With r²SCAN, we obtain for intermetallic La₃Pt₄ (R3̄) a calculated density of 12.17 g/cm^3, an energy relative to competing phases of -3 meV/atom, a cohesion energy of 6.16 eV/atom and a DOS(EF) of 0.46 per eV per atom. With r²SCAN, we obtain for ZnMnCa₂Sb₂F₂ (R3m) a calculated density of 4.65 g/cm^3, an energy relative to competing phases of 106 meV/atom and a cohesion energy of 3.83 eV/atom. Calculations on HgAsO3 (P-31m) with r²SCAN+D4 yield a calculated density of 6.89 g/cm^3 and an energy relative to competing phases of -16 meV/atom. Calculations on CsRb₂B₃H₁₂ (Imm2) with r²SCAN yield a calculated density of 1.87 g/cm^3, an energy relative to competing phases of 17 meV/atom and a cohesion energy of 3.15 eV/atom. With r²SCAN+rVV10, we obtain for CsAlBr4 (Pnma) a calculated density of 3.64 g/cm^3, an energy relative to competing phases of 5 meV/atom and a cohesion energy of 3.37 eV/atom. With r²SCAN+rVV10, we obtain for the lanthanum copper telluride La₂CuTe₄ (P2₁/m) a calculated density of 6.63 g/cm^3, an energy relative to competing phases of 35 meV/atom, a cohesion energy of 4.60 eV/atom and a DOS(EF) of 0.07 per eV per atom. Experiment gives Cu0.5LaTe2 (alloy, orthorhombic, Pbcm) a density of 6.84 g/cm³ (X-ray density). With r²SCAN, we obtain for the magnesium cadmium tin phosphide MgCdSn₂P₄ (I4̄) a calculated density of 4.09 g/cm^3, an energy relative to competing phases of -1 meV/atom and a cohesion energy of 3.15 eV/atom. Calculations on the hafnium molybdenum silicide HfMoSi (F4̄3m) with GGA-PBE yield a calculated density of 9.00 g/cm^3, an energy relative to competing phases of 631 meV/atom, a cohesion energy of 5.83 eV/atom and a DOS(EF) of 0.87 per eV per atom. With r²SCAN, we obtain for GeSi₂O₆ (P4₂/mnm) a calculated density of 5.01 g/cm^3, an energy relative to competing phases of 112 meV/atom and a cohesion energy of 5.87 eV/atom. Calculations on SnClF (stannous chlorofluoride) (P2₁2₁2₁) with r²SCAN+rVV10 yield a calculated density of 4.55 g/cm^3 and a cohesion energy of 3.73 eV/atom. Calculations on intermetallic PtCu₄Al₂ (C2/m) with r²SCAN yield a calculated density of 9.34 g/cm^3, an energy relative to competing phases of 77 meV/atom, a cohesion energy of 4.43 eV/atom and a DOS(EF) of 0.29 per eV per atom. Calculations on intermetallic ZrAu₂ (I4/mmm) with r²SCAN yield a calculated density of 14.31 g/cm^3, a cohesion energy of 4.82 eV/atom and a DOS(EF) of 0.338 per eV per atom. With r²SCAN+rVV10, we obtain for In₂Hg₃Te₅Br₂ (Amm2) a calculated density of 6.52 g/cm^3 and a cohesion energy of 2.33 eV/atom. With r²SCAN, we obtain for K2Na2PtH6 (R-3m) a calculated density of 2.38 g/cm^3, an energy relative to competing phases of 77 meV/atom, a cohesion energy of 2.48 eV/atom and a DOS(EF) of 0.09 per eV per atom. Calculations on WOCl4 (I4) with rev-vdW-DF2 yield a calculated density of 4.04 g/cm^3. Experiment gives it a density of 3.95 g/cm³ (tetragonal). Calculations on Y2O (I41/amd) with r²SCAN yield a calculated density of 5.33 g/cm^3 and a DOS(EF) of 0.63 per eV per atom.